First-principles data

DFT (PBEsol) run on WMoS3O (Imma) finished: cell volume per atom = 16.1 Å³/atom
DFT (PBEsol) run on TiCrP (P-62m), at a pressure of 20 GPa finished: DOS within ~0.2 eV of E_F = 0.463 states/eV per atom
optB88-vdW run on GeSb2SeTe3, freestanding sheet, in-plane strain: +4%, biaxial finished: frequency of the lowest Γ-point optical mode (negative values denote imaginary frequencies) = 23.44 cm-1
vdW-DF-cx run on ZrTiTa4Si12 (P2) finished: DOS within ~0.4 eV of E_F = 0.258 states/eV per atom